Simulation summary

When Bi2InNbO7 (space group Pmma) (no spin) is calculated with HSE06, the calculated E_gap is 3.15 eV. In the lab, Bi2InNbO7 (Fd-3m) shows a band gap of 2.7 eV.

We ran r²SCAN, from the Fermi surface on orthorhombic intermetallic Ca2Rh2Al (space group #71) and found that its ⟨ωp⟩ is 4.71 eV.